r²SCAN gives N_O in amorphous Ga-Zn oxide (Ga:Zn = 5:1) (at an O site originally bonded to Ga at 1.83 Å, Ga at 1.86 Å, Ga at 1.93 Å) (remark: a learned potential made the glass; not checked against measurements, and a related check on crystals missed; a single hole may be bound too weakly; one site in one model; includes a lasting rearrangement of the glass) a transition level below conduction band (0/-1) of 1.00 eV and a transition level above valence band (0/-1) of 1.16 eV.

PBE0-D3(BJ)/SMD//B3LYP-D4 gives the cleavage of the B–N bond by aqueous HF2⁻ in the B(OH)2-NHSiH3 cluster model of SiBN (3 further explicit waters, etchant at 1 mol/L, associative path) (remark: this method missed its lab check; the change with temperature is unreliable) a log10 of the Eyring rate per bond in s⁻¹ (80 °C, 1 mol/L of etchant) of 0.8.